Simulation summary

Calculations on an S atom (in C4H9S; bonded to C, and to Zr of the surface; accepting an H bond from O) of reacted BuSH (split into C4H9S (on Zr) and H (on O)) on bare monoclinic ZrO2(-111) (coverage 0.75 per nm²) with r2SCAN ΔSCF on r2SCAN+rVV10 geometries (remark: its lab check passed, but had no case like this; other products may be lower) yield a core-level S 2p3/2 binding energy (from the vacuum level of the adsorbate-free surface, calibrated to one measured line) of 166.36 eV.
With HSE06 ΔSCF on r2SCAN+rVV10 geometries, we obtain for a surface S atom (bonded to H and Ge, and to In of the adsorbate; 0.2 Å below the adsorbate-free surface's top heavy atom) beside the adsorbed product of the step S-H* + InMe3 → S-InMe2* + CH4 on Ge(100)-(2×1) with one SH and one H coadsorbed on each dimer in a non-alternating arrangement along the row (θ = 0.78 nm⁻²) (remark: its lab check passed, but had no case like this; the product may have lower forms) a core-level S 2p3/2 binding energy (from the vacuum level of the adsorbate-free surface, calibrated to one measured line) of 167.87 eV.
With r2SCAN ΔSCF on r2SCAN+rVV10 geometries, we obtain for an S atom (in a molecule with no bond to the surface; bonded to H and C) of intact adsorbed HexSH on Ru(0001), with a full layer of H in fcc hollows (coverage 0.99 per nm²) (remark: its lab check passed, but had no case like this) a core-level S 2p3/2 binding energy (from the Fermi level, calibrated to one measured line) of 162.87 eV.
Calculations on an added S atom (bonded to 2 Si at 2.10 to 2.12 Å with an angle of 95°; 4.0 Å into the amorphous Si4O5N2 from the interface) at an N dangling bond (backed by two Si) with S in place of the N (charge 0; 4.0 Å into the amorphous Si4O5N2 from the interface) in a stack of Si<sub>4</sub>O<sub>5</sub>N<sub>2</sub>/Si(001) with HSE06 ΔSCF (remark: atoms' shifts narrowly missed their lab check; one small model of the interface) yield a core-level S 2p3/2 binding energy (from the valence band maximum of Si, calibrated to one measured line) of 161.86 eV.
Calculations on an added S atom (bonded to 3 Ga at 2.27 to 2.28 Å; 0.5 Å into the Al0.25Ga0.75N from the interface at the N face (000-1) of Al0.25Ga0.75N) at an N dangling bond (backed by three Ga) with S in place of the N (charge 0; 0.5 Å into the Al0.25Ga0.75N from the interface at the N face (000-1) of Al0.25Ga0.75N) in a stack of Al2O3 on Al0.25Ga0.75N(0001) with HSE06 ΔSCF (remark: atoms' shifts narrowly missed their lab check; one small model of the interface; the glass has partly ordered) yield a core-level S 2p3/2 binding energy (from the valence band maximum of Al0.25Ga0.75N, calibrated to one measured line) of 160.03 eV.
With HSE06 ΔSCF on r2SCAN+rVV10 geometries, we obtain for an S atom (in C2H5S; bonded to C, and to C of the surface) of reacted EtSH (split into C2H5S (on C) and H (on C)) on (2×1)-reconstructed bare diamond(100) surface with unbuckled dimers (θ = 0.99 nm⁻²) (remark: its lab check passed, but had no case like this; other products may be lower) a core-level S 2p3/2 binding energy (from the vacuum level of the adsorbate-free surface, calibrated to one measured line) of 168.10 eV.
Calculations on an added S atom (bonded to 1 Ga at 2.25 Å and 3 In at 2.55 to 2.77 Å; 1.6 Å into the amorphous InGaZnO4 from the interface) at an O vacancy with added S (charge 0; 1.6 Å into the amorphous InGaZnO4 from the interface) in a stack of amorphous Al2O3 on amorphous InGaZnO4 with HSE06 ΔSCF (remark: atoms' shifts narrowly missed their lab check; one small model of the interface) yield a core-level S 2p3/2 binding energy (from the valence band maximum of amorphous InGaZnO4, calibrated to one measured line) of 158.92 eV.
Calculations on a surface S atom (bonded to H and Zn; accepting an H bond from N, donating an H bond to S; 0.3 Å above the adsorbate-free surface's top heavy atom) beside reacted HNMe2 (turned into C2H8N (with H from the slab, with no bond to the surface)) on zinc-blende ZnS(110) with mixed molecular and dissociated H<sub>2</sub>S, one per top Zn, one third as SH and H (θ = 0.82 nm⁻²) with HSE06 ΔSCF on r2SCAN+rVV10 geometries (remark: its lab check passed, but had no case like this; the surface is metastable, as it has a lower form; other products may be lower) yield a core-level S 2p3/2 binding energy (from the vacuum level of the adsorbate-free surface, calibrated to one measured line) of 166.57 eV and a core-level S 2p3/2 binding-energy shift (relative to the substrate's own line) of 0.21 eV.